Computed values

Q: What does r2SCAN give for a (10-12)-oriented LaY surface (space group P63/mmc) (remark: on (10−12), next to La and Y)?
A: The CH4 dissociation barrier starting from the gas-phase molecule at the r2SCAN level is 0.693 eV, the ETS(CH4 dissociation, r²SCAN) is 0.69 eV and the DFT-r2SCAN energy of side-by-side CH4 dissociation products is -0.95 eV.